Relaxed structures from a DFT study of these cases:
- tricarbonyl(cycloheptatriene)molybdenum adsorbed on a full inhibitor layer of aniline (bound by aniline → C6H6N* + ½ H2; 2.6 per nm²) on bare Mo(110)
- the reaction Mo(cht)(CO)3 → Mo(cht)(CO)2* + CO* (Mo(cht)(CO)3 = tricarbonyl(cycloheptatriene)molybdenum) at a full inhibitor layer of aniline (bound by aniline → C6H6N* + ½ H2; 2.6 per nm²) on bare Mo(110)
- tricarbonyl(cycloheptatriene)molybdenum adsorbed on a full inhibitor layer of aniline (bound by aniline → C6H6N* + ½ H2; 2.6 per nm²), less one molecule per cell, on bare Mo(110)
- the reaction Mo(cht)(CO)3 → Mo(cht)(CO)2* + CO* (Mo(cht)(CO)3 = tricarbonyl(cycloheptatriene)molybdenum) at a full inhibitor layer of aniline (bound by aniline → C6H6N* + ½ H2; 2.6 per nm²), less one molecule per cell, on bare Mo(110)

They can include metastable forms and reference structures, such as a clean host or a free molecule. Learned potentials proposed many of the starting structures, and made any amorphous part.

A slab (C34H32Mo89N4O3), relaxed in r2SCAN+rVV10 with the first 44 atoms held:
162
Lattice="12.9631 0 0 -6.1003 11.8623 0 0 0 27.5" pbc="T T F"
Mo 6.482 0 6
Mo 9.15 0.539 6
Mo 11.819 1.078 6
Mo 1.525 1.618 6
Mo 4.194 2.157 6
Mo 6.863 2.696 6
Mo 9.532 3.235 6
Mo -0.762 3.774 6
Mo 1.906 4.314 6
Mo 4.575 4.853 6
Mo 7.244 5.392 6
Mo -3.05 5.931 6
Mo -0.381 6.47 6
Mo 2.288 7.01 6
Mo 4.957 7.549 6
Mo 7.625 8.088 6
Mo -2.669 8.627 6
Mo 0 9.166 6
Mo 2.669 9.706 6
Mo 5.338 10.245 6
Mo -4.957 10.784 6
Mo -2.288 11.323 6
Mo 0 0 8.223
Mo 2.669 0.539 8.223
Mo 5.338 1.078 8.223
Mo 8.007 1.618 8.223
Mo 10.676 2.157 8.223
Mo 0.381 2.696 8.223
Mo 3.05 3.235 8.223
Mo 5.719 3.774 8.223
Mo 8.388 4.314 8.223
Mo -1.906 4.853 8.223
Mo 0.763 5.392 8.223
Mo 3.431 5.931 8.223
Mo 6.1 6.47 8.223
Mo 8.769 7.01 8.223
Mo -1.525 7.549 8.223
Mo 1.144 8.088 8.223
Mo 3.813 8.627 8.223
Mo 6.482 9.166 8.223
Mo -3.813 9.706 8.223
Mo -1.144 10.245 8.223
Mo 1.525 10.784 8.223
Mo 4.194 11.323 8.223
Mo 1.511 1.593 10.387
Mo 6.862 2.684 10.441
Mo 9.537 3.228 10.439
Mo 4.591 4.862 10.417
Mo -3.055 5.951 10.446
Mo 2.299 7.003 10.449
Mo 4.958 7.553 10.38
Mo 7.659 8.062 10.436
Mo -2.662 8.606 10.444
Mo 0.011 9.163 10.432
Mo -4.957 10.777 10.435
Mo 6.464 0.037 10.471
Mo 9.163 0.541 10.524
Mo 11.819 1.059 10.461
Mo 4.185 2.157 10.478
Mo -0.785 3.796 10.453
Mo 1.922 4.304 10.466
Mo 7.231 5.408 10.456
Mo -0.35 6.46 10.486
Mo 2.641 9.728 10.476
Mo 5.315 10.267 10.45
Mo -2.302 11.338 10.464
Mo 0.485 2.68 12.543
Mo 8.458 4.303 12.533
Mo 2.684 0.548 12.609
Mo 3.026 3.269 12.561
Mo 5.636 3.787 12.629
Mo -1.865 4.843 12.598
Mo 3.438 5.954 12.592
Mo 6.154 6.464 12.607
Mo -1.561 7.575 12.639
Mo 6.478 9.181 12.575
Mo -3.833 9.692 12.648
Mo -1.076 10.218 12.579
Mo 1.539 10.786 12.617
Mo 0.014 0.009 12.698
Mo 7.97 1.704 12.741
Mo 10.752 2.145 12.714
Mo 1.182 8.084 12.7
Mo 3.937 8.571 12.66
Mo 5.311 1.061 12.808
Mo 0.725 5.466 12.783
Mo 8.755 6.982 12.782
Mo 4.114 11.37 12.76
N 3.888 0.09 14.363
N -0.733 4.682 14.392
N 7.322 5.956 14.354
N 2.614 10.547 14.417
C 7.059 4.539 14.508
C 2.597 9.11 14.542
C 6.427 9.284 14.503
C -2.406 10.527 14.534
C -0.656 3.262 14.561
C 0.681 2.718 14.711
C 8.151 3.602 14.708
C 3.973 7.049 14.701
C 11.296 1.014 14.827
C 0.799 1.274 14.768
C 5.471 2.653 14.812
C 5.726 4.07 14.801
C 2.803 6.207 14.794
C 1.513 6.896 14.804
C -2.726 7.667 14.822
C 1.429 8.341 14.849
C -3.864 8.542 14.804
C 3.864 8.489 14.798
C -1.264 9.691 14.779
C -3.713 9.975 14.801
C 12.625 0.435 14.903
C 6.567 1.692 14.852
C 7.917 2.193 14.941
C 11.141 2.451 14.86
C -1.428 8.249 14.869
H 1.748 0.887 15.121
H 9.07 4.044 15.074
H 4.901 6.654 15.1
H 1.433 3.338 15.193
H -0.981 5.188 15.242
H 7.216 6.459 15.24
H -0.401 10.181 15.215
H -4.474 10.594 15.248
H 10.504 0.421 15.282
H 3.847 0.584 15.258
H 6.381 0.736 15.33
H 4.522 2.372 15.257
H 5.011 4.735 15.263
H 0.716 6.373 15.321
H -2.853 6.693 15.283
H 8.208 8.155 15.26
H 2.418 11.052 15.281
H 10.329 2.895 15.416
H 2.888 5.299 15.383
H -0.695 7.668 15.403
H 0.666 8.821 15.43
H 6.629 11.367 15.434
H 8.628 1.646 15.55
H 4.514 9.03 15.46
O 6.477 9.307 15.7
H -5.447 11.486 17.286
O 8.593 6.026 17.392
C 7.896 6.958 17.453
O 4.512 6.37 17.696
C 5.345 7.187 17.705
H -3.467 10.316 17.739
Mo 6.751 8.5 17.81
C -5.474 10.795 18.124
H 5.424 11.315 18.329
C -4.312 10.117 18.39
C 6.182 10.63 18.691
H -3.108 8.792 19.532
C -4.073 9.29 19.625
C 5.738 9.624 19.569
C 7.816 8.231 19.768
H 4.678 9.641 19.803
H 8.164 7.256 20.093
C 6.462 8.5 20.051
H 5.874 7.737 20.548
H -4.019 9.93 20.516

A slab (C34H32Mo89N4O3), relaxed in r2SCAN+rVV10 with the first 44 atoms held:
162
Lattice="12.9631 0 0 -6.1003 11.8623 0 0 0 27.5" pbc="T T F"
Mo 6.482 0 6
Mo 9.15 0.539 6
Mo 11.819 1.078 6
Mo 1.525 1.618 6
Mo 4.194 2.157 6
Mo 6.863 2.696 6
Mo 9.532 3.235 6
Mo -0.762 3.774 6
Mo 1.906 4.314 6
Mo 4.575 4.853 6
Mo 7.244 5.392 6
Mo -3.05 5.931 6
Mo -0.381 6.47 6
Mo 2.288 7.01 6
Mo 4.957 7.549 6
Mo 7.625 8.088 6
Mo -2.669 8.627 6
Mo 0 9.166 6
Mo 2.669 9.706 6
Mo 5.338 10.245 6
Mo -4.957 10.784 6
Mo -2.288 11.323 6
Mo 0 0 8.223
Mo 2.669 0.539 8.223
Mo 5.338 1.078 8.223
Mo 8.007 1.618 8.223
Mo 10.676 2.157 8.223
Mo 0.381 2.696 8.223
Mo 3.05 3.235 8.223
Mo 5.719 3.774 8.223
Mo 8.388 4.314 8.223
Mo -1.906 4.853 8.223
Mo 0.763 5.392 8.223
Mo 3.431 5.931 8.223
Mo 6.1 6.47 8.223
Mo 8.769 7.01 8.223
Mo -1.525 7.549 8.223
Mo 1.144 8.088 8.223
Mo 3.813 8.627 8.223
Mo 6.482 9.166 8.223
Mo -3.813 9.706 8.223
Mo -1.144 10.245 8.223
Mo 1.525 10.784 8.223
Mo 4.194 11.323 8.223
Mo 1.515 1.597 10.39
Mo 9.544 3.218 10.425
Mo 4.593 4.866 10.418
Mo 2.297 7.003 10.445
Mo 4.964 7.55 10.382
Mo 7.662 8.064 10.438
Mo -2.665 8.605 10.449
Mo 0.009 9.158 10.43
Mo 5.323 10.273 10.446
Mo -4.955 10.786 10.434
Mo 6.452 0.016 10.454
Mo 9.173 0.529 10.494
Mo 11.823 1.064 10.472
Mo 4.194 2.164 10.483
Mo 6.866 2.673 10.451
Mo -0.785 3.799 10.454
Mo 1.921 4.313 10.46
Mo 7.234 5.403 10.478
Mo 9.895 5.932 10.468
Mo -0.357 6.461 10.485
Mo 2.644 9.725 10.466
Mo -2.299 11.342 10.472
Mo 0.489 2.698 12.534
Mo 2.691 0.568 12.612
Mo 7.952 1.649 12.637
Mo 3.025 3.295 12.556
Mo 5.66 3.803 12.644
Mo 8.457 4.26 12.62
Mo -1.883 4.847 12.609
Mo 3.432 5.961 12.6
Mo 6.141 6.483 12.602
Mo -1.586 7.581 12.633
Mo 3.921 8.58 12.635
Mo 6.462 9.208 12.558
Mo -3.834 9.718 12.646
Mo -1.075 10.22 12.593
Mo 1.537 10.787 12.613
Mo 0.009 0.025 12.73
Mo 10.748 2.156 12.71
Mo 1.178 8.092 12.693
Mo 4.115 11.375 12.748
Mo 5.326 1.093 12.823
Mo 0.725 5.499 12.782
Mo 8.734 7.029 12.805
N 3.898 0.173 14.377
N -0.697 4.76 14.383
N 7.252 6.155 14.39
N 2.646 10.574 14.411
C 6.424 9.498 14.462
C -2.404 10.613 14.542
C -0.61 3.348 14.565
C 7.067 4.736 14.561
C 2.613 9.139 14.554
C 0.721 2.797 14.694
C 3.945 7.049 14.745
C 0.819 1.353 14.76
C 6.772 1.858 14.787
C 8.09 2.479 14.808
C 5.607 2.73 14.815
C 8.231 3.929 14.813
C 5.758 4.161 14.809
C 2.76 6.235 14.816
C 1.482 6.945 14.814
C -2.746 7.754 14.817
C -1.438 8.337 14.839
C 1.428 8.392 14.847
C 3.866 8.49 14.785
C -3.879 8.638 14.823
C -1.265 9.781 14.793
C -3.714 10.065 14.799
C 12.639 0.528 14.933
C 11.315 1.122 14.872
C 11.186 2.555 14.865
H 1.762 0.96 15.122
H 1.491 3.411 15.159
H 4.978 4.766 15.247
H -0.966 5.272 15.223
H 4.864 6.645 15.151
H -4.468 10.694 15.246
H 10.516 0.547 15.334
H 3.802 0.668 15.267
H 6.694 0.913 15.317
H 8.839 1.908 15.342
H 4.702 2.367 15.291
H 0.676 6.445 15.336
H 7.108 6.678 15.254
H -2.865 6.793 15.309
H 8.193 8.274 15.298
H -0.425 10.266 15.277
H 2.394 11.091 15.254
H 10.36 3.048 15.351
H 9.037 4.41 15.358
H 2.817 5.305 15.373
H -0.71 7.749 15.371
H 0.66 8.893 15.402
H 4.573 9.03 15.377
H 6.655 11.512 15.546
O 6.441 9.525 15.659
H 4.084 10.698 16.815
O 8.11 6.533 17.518
H 3.531 8.542 17.566
C 7.53 7.54 17.661
H 11.605 0.425 17.804
Mo 6.598 9.213 17.843
C 4.519 10.431 17.776
C -4.531 9.912 17.915
O -3.449 10.299 18.072
C 4.257 9.077 18.167
C 5.359 11.358 18.345
H 4.614 7.279 19.219
C 4.912 8.32 19.161
C 5.895 11.264 19.75
H 12.693 0.223 19.914
C 6.013 8.693 19.976
C 6.636 9.956 19.958
H 6.491 7.887 20.521
H 7.557 10.023 20.527
H 5.086 11.38 20.484
